DFT results

Task: estimate the vdW-DF-cx result for a neutral Se vacancy (V(Se)) (site 5 of 6) in ordered Sb₂Se₁.₅Te₁.₅ [Pm] (pure-element reservoirs, 40-atom supercell) (remark: doubtful: it includes the strain energy of another functional's geometry).
Answer: formation energy E_f 1.47 eV

Q: What does SevenNet-l3i5 (machine-learned potential) give for BaSrPrSbO6 [F-43m] (remark: doubtful: the cell and its end members may not have kept one structure)?
A: The ΔE_mix vs. Fm3̄m Ba₂PrSbO₆ and Fm3̄m Sr₂PrSbO₆ is 1.934 meV atom⁻¹.